Simulation summary

Calculations on the Al-Sc compound Al3Sc (Pm-3m) (L12 structure, under a constant hydrostatic tension of 2 GPa, in shear on (111) along [11-2], other stresses relaxed, stress and strain counted from the hydrostatic state) with DFT (r2SCAN) yield a volumetric strain at a shear strain of 1.4% of 0.0 %, a volumetric strain at a shear strain of 3.5% of 0.1 %, a volumetric strain at a shear strain of 7% of 0.3 %, a volumetric strain at a shear strain of 10.5% of 0.8 %, a volumetric strain at a shear strain of 12.2% of 1.1 % and a volumetric strain at a shear strain of 14% of 1.5 %.
Calculations on Co (P63/mmc) (in tension along [2-1-10], other stresses relaxed) with DFT-PBEsol yield a volume change at 8.8% tensile strain of 2.8 % and a volume change at 10% tensile strain of 2.9 %.